Calculated properties

## Pt(111) without adsorbates, one impact of a neutral 14.3 eV Xe atom, incident at 45° from the normal, on a line that passes 1.31 Å from Pt at the top and 1.61 Å from Pt at the top, slab at 0 K, depths below the host's highest atom, negative above it
r2SCAN molecular dynamics results
remark: one trajectory, not a mean
instantaneous projectile kinetic energy (t = 1.3 fs): 14.37 eV
instantaneous projectile kinetic energy (t = 16.5 fs): 14.41 eV
instantaneous projectile kinetic energy (t = 30.6 fs): 14.42 eV
instantaneous projectile kinetic energy (t = 44.7 fs): 14.29 eV
instantaneous projectile kinetic energy (t = 59 fs): 13.63 eV
instantaneous projectile kinetic energy (t = 73.9 fs): 11.93 eV

## W(100) without adsorbates, one impact of a neutral 8 eV He atom, incident along the normal, on a line that passes 1.86 Å from W at the top and 1.99 Å from W at the top, slab at 0 K, depths below the host's highest atom, negative above it
r2SCAN molecular dynamics results
remark: one trajectory, not a mean
instantaneous projectile kinetic energy (t = 22.8 fs): 1.37 eV
instantaneous projectile kinetic energy (t = 26.6 fs): 1.93 eV
instantaneous projectile kinetic energy (t = 40.8 fs): 3.51 eV
instantaneous projectile kinetic energy (t = 49.3 fs): 6.19 eV
instantaneous projectile kinetic energy (t = 53 fs): 6.58 eV
instantaneous projectile kinetic energy (t = 60.2 fs): 6.80 eV

## F/Si(100)-(2×1) (two F per dimer, one on each atom), one impact of a neutral 15 eV Ar atom, incident along the normal, aimed at a point 0.1 Å from the highest atom, which is F, on a line that passes 0.11 Å from F 1.5 Å above the top and 0.60 Å from Si at the top, slab at 0 K, depths below the host's highest atom, negative above it
r2SCAN molecular dynamics results
remark: the total energy wasn't well conserved; one trajectory, not a mean
instantaneous projectile kinetic energy (t = 111.6 fs): 0.13 eV
instantaneous projectile kinetic energy (t = 153.6 fs): 0.10 eV
instantaneous projectile kinetic energy (t = 237.6 fs): 0.00 eV
instantaneous projectile kinetic energy (t = 279.6 fs): 0.14 eV
instantaneous projectile kinetic energy (t = 321.6 fs): 0.49 eV
instantaneous projectile kinetic energy (t = 399.6 fs): 0.50 eV

## bare monoclinic HfO2(-111), one impact of a neutral 35 eV Ar atom, incident along the normal, aimed at a point 0.1 Å from the middle of the widest gap between the top atoms, on a line that passes 0.30 Å from O 2.0 Å below the top and 1.78 Å from Hf 1.5 Å below the top, slab at 0 K, depths below the host's highest atom, negative above it
r2SCAN molecular dynamics results
remark: one trajectory, not a mean
instantaneous projectile kinetic energy (t = 28.9 fs): 11.90 eV
instantaneous projectile kinetic energy (t = 39.9 fs): 1.78 eV
instantaneous projectile kinetic energy (t = 83.1 fs): 2.24 eV
instantaneous projectile kinetic energy (t = 115.8 fs): 4.07 eV
instantaneous projectile kinetic energy (t = 130.3 fs): 4.26 eV
instantaneous projectile kinetic energy (t = 158.8 fs): 4.32 eV

## graphite (0001) substrate, one impact of a neutral 5 eV Ar atom, incident at 60° from the normal, on a line that passes 1.42 Å from C at the top and 1.17 Å from C at the top, slab at 0 K, depths below the host's highest atom, negative above it
r2SCAN molecular dynamics results
remark: the total energy wasn't well conserved; one trajectory, not a mean
instantaneous projectile kinetic energy (t = 72.8 fs): 3.55 eV
instantaneous projectile kinetic energy (t = 88.4 fs): 3.66 eV
instantaneous projectile kinetic energy (t = 104 fs): 3.77 eV
instantaneous projectile kinetic energy (t = 119.6 fs): 3.83 eV
instantaneous projectile kinetic energy (t = 150.7 fs): 3.87 eV
instantaneous projectile kinetic energy (t = 166.3 fs): 3.87 eV